| Crystal | Space group | Theory | Remark | ΔEf [eV per atom] | experiment |
|---|---|---|---|---|---|
| tetragonal Ba1 Fe1 H1 O2 | P4/mmm | WC | doubtful: it includes the strain energy of another functional's geometry | -1.55 | - |
| orthorhombic Cr1 Fe1 Ir2 | Pmmm | rSCAN | doubtful: it includes the strain energy of another functional's geometry | -0.10 | - |
| trigonal Cs1 F6 Hg1 In1 | P312 | PBEsol | - | -2.25 | - |
| tetragonal Na1 Rb3 S2 | P-4m2 | PET-OMat-S (machine-learned potential) | - | -0.96 | - |
| orthorhombic Ag1 La1 Pb1 S2 Se1 | Cmcm | HSE06 | - | -1.17 | - |
| monoclinic Ge1 Mg2 O4 Zn1 | C2/m | MACE-MPA-0 (machine-learned potential) | - | -1.90 | - |
| monoclinic Cd1 Pb2 S2 Se1 | C2/m | AM05 | doubtful: it includes the strain energy of another functional's geometry | -0.48 | - |
| rhombohedral Ni3 V1 Zr2 | R-3m | PET-OMat-S (machine-learned potential) | - | -0.33 | - |
| trigonal La3 Sb2 Te1 | P-3m1 | TPSS | doubtful: it includes the strain energy of another functional's geometry | -1.45 | - |
| tetragonal As1 S3 Sc4 | I4/mmm | SOGGA | doubtful: it includes the strain energy of another functional's geometry | -1.83 | - |
| tetragonal Ca2 Cl1 Fe1 O3 | P4/nmm | r²SCAN+D3(BJ) | - | -2.64 | - |
| triclinic In3 Sb2 Sc3 Te4 | P-1 | TM | doubtful: it includes the strain energy of another functional's geometry | -0.65 | - |
| InAgSe2 | P-421m | PBEsol | - | -0.28 | InAgSe2 (I-42d): formation enthalpy -241.8 kJ/mol |
| Sc2TaCo | Imm2 | OFR2 | - | -0.04 | - |
| Zr2FeGaC | P4/mmm | PBEsol | not the ground state | -0.50 | - |
| MgSc2Se2S2 | C2 | PBEsol | - | -1.42 | - |
| orthorhombic As5 In6 P1 | C222 | SOGGA11 | - | -0.17 | - |
| orthorhombic C2 Hf2 N1 W1 | Imm2 | r²SCAN+SOC | - | -0.94 | - |
| trigonal Pt1 S8 Se2 Sn4 | P3m1 | r²SCAN+rVV10 | - | -0.54 | - |
| HfAl12 | Fm-3m | PBEsol | - | 0.69 | - |
| monoclinic C14H18Ag2Cl4N2 | C2/m | SevenNet-l3i5+D3(BJ) (machine-learned potential) | doubtful: it relaxed to a cell whose proportions differ from the given one's by over 8% | -0.18 | - |
| cubic K2 N6 Ta1 Zr1 | Fm-3m | r2SCAN | - | 0.19 | - |
| AgIn5 | I4/mcm | HSE06 | - | 0.00 | - |
| Hf2Al2C3 | C2/m | r2SCAN | - | -0.54 | - |